DFT results

LDA run on Ce-doped tetragonal Hf0.5Zr0.5O2 (P42/nmc) with 6.25% of the cation sites substituted, coherent with the (111) plane of the polar phase at +1% biaxial strain, in its own most stable orientation, one SQS supercell (Hf15Zr15Ce2O64) (remark: the same calculation in r2SCAN+rVV10 missed its lab check) finished: energy referenced to the polar Pca21 film = 25.3 meV per formula unit
harmonic transition-state theory on RPBE//rev-vdW-DF2 run on NiSi(111), Ni/Si-terminated: SiH2SiH2* → 2 SiH2* finished: lg(k_fwd/s⁻¹) at 200 °C = 10.5, lg(k_fwd/s⁻¹) at 300 °C = 10.8, lg(k_fwd/s⁻¹) at 400 °C = 11.1, log10 of the site-normalized backward rate constant in s⁻¹ at unit coverages, 300 °C = 9.2
ωB97M-V//ωB97X-D3(BJ) run on gas-phase ion-pair formation e⁻ + TiCp(OH)2 → TiCp(OH)⁺ + OH⁻ + e⁻ (remark: not checked against measurements) finished: thermochemical threshold at 0 K = 9.18 eV
LAK on r²SCAN geometries run on low-density amorphous InGaZnO4 (5.53 g/cm³), O atom (bonded to 1 In and 2 Ga; 2.81 Å from the defect) at interstitial H (charge -1; as a hydroxyl; nearest metals Ga at 2.2 Å, Zn at 2.4 Å, In at 2.7 Å, Ga at 2.8 Å and Zn at 2.9 Å) (remark: such values missed their lab check; a learned potential made the glass; metals trap two of the electrons, and in HSE06 such forms are almost never as stable as charge +1; includes a lasting rearrangement of the glass) finished: nuclear quadrupole coupling constant C_Q of ¹⁷O = 5.08 MHz
PBE0-D3(BJ)//ωB97X-D3(BJ) run on gas-phase dissociative ionization e⁻ + SiCl2(NMe2)2 → SiCl2(NMe2)⁺ + NMe2 + 2 e⁻ (remark: not checked against measurements) finished: thermochemical threshold at 0 K = 10.69 eV
RPBE//r²SCAN+rVV10 run on initially bare AlN(10-10), after adsorbing 8.6 Cl per nm², removal of one surface atom as AlCl3(g), 0.93 nm² cell (remark: not checked against measurements; a rebuilt layer, which a real surface needn't reach; an upper bound) finished: lowest removal energy found among the sites, with any ligands supplied by the surface = -0.98 eV
B2GP-PLYP-D3(BJ)//ωB97X-D3(BJ) run on gaseous RhI, name: rhodium monoiodide (remark: the singlet is spin-contaminated, so the true gap is probably about twice this) finished: singlet–triplet electronic energy gap (E_S − E_T) = 0.38 eV
r2SCAN run on amorphous Ga2O3, O atom (of a hydroxyl; neighbours Ga at 1.83 Å (which has 4 O), Ga at 1.93 Å (5 O); H at 1.019 Å; 1.02 Å from the defect) at interstitial H (charge -1; as a hydroxyl; nearest metals Ga at 2.2 Å, Ga at 2.7 Å, Ga at 3.0 Å, Ga at 3.2 Å and Ga at 3.3 Å) (remark: not checked against measurements; a learned potential made the glass; metals trap two of the electrons, and in HSE06 such forms are almost never as stable as charge +1; includes a lasting rearrangement of the glass; without the cell's charged background, about 0.2 eV higher per unit of positive charge; with the core hole its sign may differ) finished: O 1s binding energy shift in the initial-state approximation, relative to the O mean in the pristine film = 0.24 eV, initial-state O 1s core-level shift (CLS) from the same atom's binding energy in the pristine structure = 0.23 eV
r²SCAN+rVV10 run on a-SiC:H with 42 at.% H (modeled as Si40C44H60), reaction Si-Si + H2O → Si-OH + H-Si of one molecule with one Si-Si bond, at one 2.39 Å bond picked for a low transition state, with the attacked Si bonded to 2 C and 2 Si, and the leaving Si to 1 H, 2 C and 1 Si at angles of 98°, 116° and 116° to the bond, with the molecule beside it, before it reacts (remark: the glass is a bond-switching model) finished: distance between the attacked and leaving Si atoms = 2.38 Å, distance between the attacked Si and the O of the molecule = 4.29 Å, O–H distance (O from the molecule, H the transferred atom) = 0.97 Å, distance between the leaving-group silicon and the transferring hydrogen = 5.51 Å
HSE06 ΔSCF on r²SCAN geometries run on 2H-MoS2, O–P complex (OS–PS), 2H polytype, at the measured lattice, charge -1, atom: P with 3 Mo at 2.44 Å and 1 O at 2.81 Å, part of the defect (remark: such values missed their lab check, which had only other elements) finished: P 2p core-level shift with respect to P_S in the -1 charge state = 0.01 eV
r²SCAN+rVV10//rev-vdW-DF2 run on CH2C_ads → CHC_ads + H_ads on silicon-terminated Mo3Si(110) (remark: the same calculation in rev-vdW-DF2 missed its lab check) finished: forward barrier E_a,fwd, referenced to the adsorbed reactant = 1.12 eV
r²SCAN with HSE06 band edges run on 4H-SiC in P6_3mc, substitutional W impurity at the Si site (WSi), Wyckoff 2a site with 4 C neighbours, mean distance 1.88 Å, under the most favourable growth conditions, Δμ_W = -0.34 eV and Δμ_Si = -0.59 eV relative to the elemental phases (remark: not checked against measurements) finished: formation energy at the VBM for charge state +2 = 1.23 eV, formation energy at the VBM for charge state +1 = 2.43 eV, formation energy at the VBM for charge state 0 = 4.22 eV, formation energy at the VBM for charge state -1 = 7.48 eV, formation energy at the VBM for charge state -2 = 11.29 eV, defect formation enthalpy with the Fermi energy at midgap = 4.00 eV
r2SCAN run on an extra Mo atom in amorphous Pd80Si20, relaxed from the largest voids, mean over sites (remark: a learned potential made the glass) finished: Mo Bader charge in the transition state for the lowest-barrier migration hop = 0.97 e, Bader volume of Mo at the saddle point of the lowest-barrier hop = 13.7 Å^3, magnetic moment on Mo at the transition state for the lowest-energy-barrier hop = 0.3 μB, nearest-neighbour distance of Mo at the saddle point of the lowest-barrier hop = 2.44 Å
HSE06 run on Pb2ZrTiO6 in R3m, substitutional Cl impurity at the O site (ClO), Wyckoff 9b, coordination shell 1 × Ti and 1 × Zr, mean distance 2.05 Å (remark: this charge state isn't settled) finished: nearest-neighbour Cl–Ti distance, charge state +1 = 2.35 Å, magnitude of the Cl displacement from its lattice site for defect charge +1 = 0.23 Å, nearest-neighbour Cl–Ti distance, charge state 0 = 2.29 Å, magnitude of the Cl displacement from its lattice site for defect charge 0 = 0.26 Å
r2SCAN run on a-InZnO (In:Zn = 1:3), Zn atom (bonded to 4 O; 3.12 Å from the defect) at an O vacancy (charge +2; the missing O was bonded to 1 In and 3 Zn; nearest metals Zn at 1.7 Å, In at 2.0 Å, Zn at 2.6 Å, Zn at 3.1 Å and Zn at 3.2 Å) (remark: not checked against measurements; a learned potential made the glass; without the cell's charged background, about 0.2 eV higher per unit of positive charge; with the core hole its sign may differ) finished: Zn 1s binding energy shift in the initial-state approximation, relative to the Zn mean in the pristine film = 0.09 eV, initial-state Zn 1s core-level shift (CLS) from the same atom's binding energy in the pristine structure = 0.07 eV
LC-ωPBE-D3(BJ)/SMD//B3LYP-D4 run on rupture by HF in an aqueous medium of the silicon-silicon bond in the Si(GeH3)(SiH3)(OH)-SiH3 cluster used to model SiGe, 3 extra explicit H2O, [etchant] = 1 M, associative pathway (remark: this method missed its lab check; the change with temperature is unreliable) finished: log10 of the Eyring rate constant per bond (s⁻¹) at 80 °C and 1 M etchant = -4.5
PBEsol run on cation-deficient wurtzite AlN with 2.08% of cation sites vacant to compensate Si on 6.25% of cation sites, fully relaxed, single Al44Si3N48 SQS (remark: not checked against measurements) finished: lattice parameter a = 3.104 Å, cell length c = 4.976 Å
RPBE//r²SCAN+rVV10 run on Cl adsorbed on clean GaAs(110), coverage 8.9 nm⁻², removal of one surface atom as AsCl3(g), cell area 1.35 nm² (remark: not checked against measurements; a rebuilt layer, which a real surface needn't reach; an upper bound) finished: lowest removal energy found among the sites, with any ligands supplied by the surface = 2.55 eV
ωB97M-V//r²SCAN+rVV10 run on Si(111), with one H on each top Si atom, etch step (*Si)SiF3 + HCl(g) → *SiH + SiClF3(g) (HCl breaking the last Si-Si back bond; once the site has reacted with 2 HF), 1.15 nm² cell (remark: not checked against measurements; other bonds change too) finished: ΔE from separated reactants to adsorbed products, prior to desorption = -0.69 eV
RPBE on rescaled rev-vdW-DF2 geometries run on Si penetration into Al3Sc(111) (Al/Sc termination), Si coverage 1.1 atoms/nm², from the most stable surface site to the most stable subsurface site up to 2.15 Å deep (remark: not checked against measurements; the saddle leads to a state with a displaced host atom) finished: ZPE-uncorrected overall barrier = 0.97 eV
r2SCAN run on Y2Al in Pnma, r²SCAN geometry, b < a < c setting finished: product of bulk resistivity and electron mean free path for current along a, with constant mean free path = 23.2 ×10⁻¹⁶ Ω m², ρλ along the b axis at constant λ = 31.8 ×10⁻¹⁶ Ω m², c-axis ρ₀λ figure of merit in the constant-mean-free-path approximation = 22.0 ×10⁻¹⁶ Ω m², ρλ product (constant mean free path, from the direction-averaged conductivity) = 25.0 ×10⁻¹⁶ Ω m²
LAK run on Mg3Ir in P6_3/mmc, relaxed using the r2SCAN functional finished: ⟨v_F⟩ = 7.65 ×10⁵ m/s
r²SCAN+rVV10 run on H-passivated InP(001) with a 2×2 reconstruction, neutral Si atom on P's site, one H per dimer, 1.39 nm² cell (remark: this method missed its lab check) finished: segregation energy from the ninth atomic layer to the top atomic layer (a covered site) (negative if favourable) = -1.01 eV, segregation energy from the ninth atomic layer to the top atomic layer (a threefold site next to one anion) (negative if favourable) = -0.69 eV, segregation energy from the ninth atomic layer to the third atomic layer (negative if favourable) = -0.64 eV, segregation energy from the ninth atomic layer to the fifth atomic layer (negative if favourable) = -0.08 eV, segregation energy from the ninth atomic layer to the seventh atomic layer (negative if favourable) = -0.09 eV
r²SCAN+rVV10//rev-vdW-DF2 run on SiH3Cl adsorbed on Mo(111) (remark: the same calculation in rev-vdW-DF2 missed its lab check on binding energies; some starts fell apart, so it may be short-lived) finished: Gibbs adsorption energy within the harmonic approximation at 200 °C and 10 Pa = -1.03 eV, Gibbs adsorption energy within the harmonic approximation at 300 °C and 10 Pa = -0.79 eV, Gibbs adsorption energy within the harmonic approximation at 400 °C and 10 Pa = -0.55 eV
HSE06 run on V_O near the Al2O3/4H-SiC(0001) interface, Si-face (0001) 4H-SiC/a-Al2O3 interface 1, site 4.8 Å into the Al2O3, bonded to 4 Al (remark: one site in one model; a metastable level; a lower structure may be missing; this method missed its lab check) finished: E_t − E_v (+2/+1), 4H-SiC = 1.83 eV, +2/+1 charge-transition level with respect to the 4H-SiC CBM, positive below it = 1.31 eV, E(+2/+1) − E_V, with E_V of amorphous Al2O3 = 3.89 eV, E_c − E(+2/+1), amorphous Al2O3 = 1.55 eV
rev-vdW-DF2 run on Co3B in Pnma (remark: not checked against measurements) finished: ΔH_f(298 K), harmonic approximation = -0.189 eV/atom
HSE06 run on beta-Si3N4, Si-on-N antisite (SiN), N site type: 3 × Si at mean 1.73 Å, spin polarization 1 μB at q = 0 and 0 μB at q = -1, metastable minimum used for q = -1 (remark: one charge is never the lowest (negative U); such values missed their lab check) finished: relaxation energy in charge state 0, from the equilibrium geometry of charge state -1 = 0.72 eV, electron–phonon coupling strength (Huang–Rhys factor) in charge state 0, from the geometry of charge state -1 = 9.1, effective vibrational energy ħΩ of the charge 0 state along the 0/-1 configuration coordinate = 68 meV, relaxation energy in charge state -1, from the equilibrium geometry of charge state 0 = 0.73 eV, electron–phonon coupling strength (Huang–Rhys factor) in charge state -1, from the geometry of charge state 0 = 9.1, effective vibrational energy ħΩ of the charge -1 state along the 0/-1 configuration coordinate = 69 meV
a collision-limit estimate on ωB97M-V//PBE0-D3(BJ) run on the gas-phase reaction AsH → As + H (remark: not checked against measurements) finished: upper limit of log10 k∞ (k∞ in s⁻¹) at 200 °C = -15.3, upper limit of log10 k∞ (k∞ in s⁻¹) at 300 °C = -10.1, upper limit of log10 k∞ (k∞ in s⁻¹) at 400 °C = -6.3
r²SCAN+rVV10 run on wurtzite AlN with Mg on 16.7% of the cation sites and Hf on 16.7% of the cation sites, (0001) film at +1% biaxial strain, one quasi-random Al32Mg8Hf8N48 cell finished: effective coordination number around Al = 3.9, average bond length l_av of Al = 1.909 Å, effective coordination number around Mg = 3.9, average bond length l_av of Mg = 2.070 Å, effective coordination number around Hf = 4.0, average bond length l_av of Hf = 2.050 Å
PBEsol on HSE06 geometries run on alpha-Al2O3 in R-3c, Ge–vacancy complex (GeAl–VAl), q = +1, S = 3/2, approximately C3 symmetry (remark: a state with opposed spins is lower; the ground state is unsure) finished: total spin-up minus spin-down population of the Al atoms = -0.01 electrons, total spin-up minus spin-down population of the Ge atoms = 0.00 electrons, total spin-up minus spin-down population of the O atoms = 3.02 electrons
ωB97M-V/SMD//B3LYP-D4 run on TS2 (Si–O bond cleavage, SiO2 model cluster Si(OH)3-OSi(OH)3, aqueous F⁻ etchant), no further explicit waters, etchant at 1 mol/L, associative path; at this point: Si-O breaks finished: Si-O Wiberg bond order (bond to the leaving group) = 0.17, intrinsic atomic orbital (IAO) charge on the Si center = 1.96 e, IAO charge on the leaving O = -1.12 e
ωB97X-D3(BJ) run on gaseous Rh(Me-amd)⁺, doublet, cation of: (N,N'-dimethylacetamidinato)rhodium finished: vibrational zero-point energy = 3.583 eV